- α-cristobalite SiO2(101) with 4.9 single silanols per nm², band of the Si-O stretch of O bonded to Hf and Si (mixed with the Hf-O stretch of O bonded to Hf and Si; one mode per cell) at the reacting site before the step O-HfI3* + H → O-HfI2* + HI (earlier: HfI4 binds at O-H and loses I as HI), 1.6 nm² cell: DFT (PBEsol) (remark: not checked against measurements; rough, from few k-points) integrated IR absorption intensity per cell, summed over both in-plane polarisations 300 km/mol